SiO$_{2}$(101) (α-cristobalite, single SiOH: 4.9 nm⁻²), C atom (in a molecule with no bond to the surface; bonded to 3 H and C) of intact adsorbed EtCOOH, coverage 0.61 × 10¹⁴ cm⁻² | r2SCAN on r2SCAN+rVV10 geometries | Bader atomic charge q(C) in the electronic ground state: 0.01 e | final-state Bader charge of C, including the core-hole charge: -1.14 e | adsorbate's uptake of Bader electrons in response to core ionisation (overstates the charge transfer): 0.05
uncovered (0001) face of ruthenium, C atom (bonded to 4 C) of intact adsorbed tBuCOOH, coverage 0.99 × 10¹⁴ cm⁻² | r2SCAN on r2SCAN+rVV10 geometries | Bader atomic charge q(C) in the electronic ground state: 0.10 e
uncovered (110) face of molybdenum, C atom (bonded to H, 2 C and Hf; C-C 1.41 to 1.42 Å, C-Hf 2.53 Å; one of 5 alike) of intact adsorbed HfCp2Me2, coverage 0.89 × 10¹⁴ cm⁻² | r2SCAN on r2SCAN+rVV10 geometries (remark: partly dissociated, with a bond stretched by over 18%; at best metastable, as a reacted form is lower) | Bader atomic charge q(C) in the electronic ground state: -0.12 e | final-state Bader charge of C, including the core-hole charge: -1.28 e | adsorbate's uptake of Bader electrons in response to core ionisation (overstates the charge transfer): 0.82 | full span of initial-state C 1s XPS shifts within the set of like atoms (highest − lowest): 0.16 eV
hydroxylated monoclinic HfO2(-111), with 2.3 terminal OH and 2.3 bridging OH per nm², C atom (bonded to H, 2 C and Ru; one of 5 alike) of intact adsorbed (2,4-dimethylpentadienyl)(ethylcyclopentadienyl)ruthenium, coverage 0.76 per nm² | r2SCAN on r2SCAN+rVV10 geometries | Bader atomic charge q(C) in the electronic ground state: -0.16 e | final-state Bader charge of C, including the core-hole charge: -1.22 e | adsorbate's uptake of Bader electrons in response to core ionisation (overstates the charge transfer): 0.09 | full span of initial-state C 1s XPS shifts within the set of like atoms (highest − lowest): 0.22 eV
4H-carborundum, fluorine–phosphorus complex (F$_{C}$–P$_{Si}$), 4H polytype, +2 charge state, at the C site with 4 Si neighbors at 1.89 Å and the Si site with 4 C neighbors at 1.89–1.90 Å | r²SCAN | Q_C (Bader, single atom at r = 3.1 Å from the defect centre): -2.71 e | Q_C (Bader, single atom at r = 3.3 Å from the defect centre): -2.72 e | Q_Si (Bader, single atom at r = 3.4 Å from the defect centre): 2.73 e | 3-atom average of the C net atomic charge (Bader) at 3.7 Å from the defect center: -2.72 e | Q_Si (Bader, single atom at r = 4.0 Å from the defect centre): 2.75 e | Q_Si (Bader, single atom at r = 4.2 Å from the defect centre): 2.74 e
α-aluminum(III) oxide (R$\bar{3}$c), carbon–vacancy complex (C$_{Al}$–V$_{Al}$), charge -2, atom: C with 3 O at 1.29 Å, part of the defect | r²SCAN | ground-state q$_{Bader}$(C): 2.34 e
(111) surface of TiN with a full oxygen overlayer where the next nitrogen layer would lie and hydrogen on every third oxygen atom, C atom (bonded to 3 H and C; one of 3 alike) of intact adsorbed AlEt3, coverage 1.08 × 10¹⁴ cm⁻² | r2SCAN on r2SCAN+rVV10 geometries (remark: an idealized termination) | Bader atomic charge q(C) in the electronic ground state: -0.01 e
pristine p(2×2)-reconstructed Si(100) with buckled dimers, C atom (in C5H7O; bonded to 3 H and C; one of 2 alike) of reacted acetylacetone (enol) (split into C5H7O (on Si) and OH (on Si)), coverage 0.85 × 10¹⁴ cm⁻² | r2SCAN on r2SCAN+rVV10 geometries (remark: other products may be lower; less sure, as electrons probably drifted into a level that the hole pulls down) | final-state Bader charge of C, including the core-hole charge: -1.15 e | adsorbate's uptake of Bader electrons in response to core ionisation (overstates the charge transfer): 0.39